First-principles data

We ran r²SCAN+rVV10 on monoclinic RuBiLaO5 (P21/c, no. 14) (remark: the magnetic order is undecided) and found that its maximum on-site magnetic moment is 1.04 Bohr magnetons, its magnetization is 0.23 T, its magnitude of the spin polarisation P at the Fermi energy is 100 % and its energy change from FM to the most stable non-FM ordering is 3 meV per magnetic atom.